{"compound": "Sr2Sc2O5", "space_group": "P4/mmm", "system": "-3% strain applied along the [100] axis", "method": "SCAN+rVV10", "electron effective mass [m_0]": 0.74}
{"compound": "tetragonal yttrium disilicide", "experiment": "YSi2 (phase not stated): band gap 0 eV (metallic, no gap)", "method": "r²SCAN-L", "calculated bandgap [eV]": 0.00}
{"compound": "Zn4Mg3Se3Te4", "space_group": "R3m", "method": "PET-MAD-S 1.6 (machine-learned potential)", "remark": "without LO-TO splitting", "top zone-centre optical mode [cm^-1]": 331}
{"compound": "ScBi3Fe2O9", "space_group": "C2/m", "method": "MACE-MPA-0 (machine-learned potential)", "volume per atom [Å³ per atom]": 13.6}
{"compound": "cupric molybdate-III", "system": "-1% (001) biaxial strain", "method": "AM05", "magnetization M [μB/atom]": 0.00}
{"compound": "IrCu4Ag", "space_group": "P3m1", "system": "+3% uniaxial strain along [11-20], other dimensions held", "method": "SevenNet-l3i5 (machine-learned potential)", "total energy per atom referenced to zero strain [meV per atom]": 8.755, "uniaxial normal stress (compression negative) [GPa]": 6.544}
{"compound": "Ta5Nb", "space_group": "P-3m1", "method": "MACE-MPA-0 (machine-learned potential)", "volume per atom [Å³ per atom]": 18.3}
{"compound": "KAg2PCl6", "space_group": "R3", "method": "SevenNet-0+D3(BJ) (machine-learned potential)", "remark": "doubtful: it relaxed to a cell whose proportions differ from the given one's by over 8%; without LO-TO splitting", "top zone-centre optical mode [cm^-1]": 452}